PdPtZn2 (space group Fm-3m) | DFT (r2SCAN) | colour CIELAB (L*): 77 | colour CIELAB (a*): 4 | colour CIELAB (b*): 1 | colour CIELAB (C*): 4
MgPt5 (space group Cmmm) | DFT (r2SCAN) | colour CIELAB (L*): 87 | colour CIELAB (a*): 0.00 | colour CIELAB (b*): 3 | colour CIELAB (C*): 3
CsPb2F7 (space group Cmmm) | DFT (r2SCAN) | colour CIELAB (L*): 27 | colour CIELAB (a*): 35 | colour CIELAB (b*): 5 | colour CIELAB (C*): 36
Sc5AuAl4 (space group P4/mmm) | DFT (r2SCAN) | colour CIELAB (L*): 80 | colour CIELAB (a*): 0.00 | colour CIELAB (b*): 3 | colour CIELAB (C*): 3
SrYPd4In2 (space group P-6m2) | DFT (r2SCAN) | colour CIELAB (L*): 75 | colour CIELAB (a*): 7 | colour CIELAB (b*): 9 | colour CIELAB (C*): 11
Ba2CdGa7 (space group P-4m2) | DFT (r2SCAN) | colour CIELAB (L*): 80 | colour CIELAB (a*): 2 | colour CIELAB (b*): -2 | colour CIELAB (C*): 3
MgZrNiCu (space group F-43m) | DFT (r2SCAN) | colour CIELAB (L*): 75 | colour CIELAB (a*): 1 | colour CIELAB (b*): 0.00 | colour CIELAB (C*): 1
PdNF (space group P-1) | r²SCAN+rVV10 | colour CIELAB (L*): 53 | colour CIELAB (a*): 7 | colour CIELAB (b*): -9 | colour CIELAB (C*): 12